Crystal & Space group & System & Functional & Remark & Calculated energy gap [eV] & lab value \\
\hline
anatase-type ZrO$_2$ & - & +2% biaxial strain parallel to (001), zero out-of-plane strain & B3LYP & - & 5.67 & unstrained ZrO2 (phase not stated): band gap = 5.8 eV (indirect) \\
Cr$_2$HF & P-4m2 & pressurized to 6 GPa & DFT-r2SCAN & not the ground state & 0.00 & - \\